Computed values

The reaction [C4H7O2]* + Ru(tmm)(CO)3 → [C4H7O2]Ru(tmm)(CO)2* + CO (Ru(tmm)(CO)3 = tricarbonyl(trimethylenemethane)ruthenium) at a full inhibitor layer of butanoic acid (bound by nPrCOOH → C4H7O2* + ½ H2; 6.3 per nm²), less one molecule per cell, on bare Ru(0001) surface (10 Pa gas pressure, 1.57 nm² cell) was studied in transition-state theory on r²SCAN+rVV10 (remark: not checked against measurements; from a constrained structure, not a true saddle; the final products' energy is unknown; with estimated vibrations), where its log10 of the net rate per site in s⁻¹, ignoring competing reactions (150 °C) equals -60.5, its log10 of the net rate per site in s⁻¹, ignoring competing reactions (250 °C) equals -49.2 and its log10 of the net rate per site in s⁻¹, ignoring competing reactions (350 °C) equals -41.4.

Within rev-vdW-DF2//r²SCAN+rVV10, the reaction O-H* + RuO4 → O-RuO3(OH)* on hydroxylated rutile SnO2(110), with 4.7 terminal OH and 4.7 bridging OH per nm² (1.29 nm² cell) (remark: not checked against measurements; includes a surface proton's move; sensitive to the slab's thickness; the product is barely a minimum) is found to have a reaction energy (from the separated reactants to the adsorbed products) of 0.72 eV.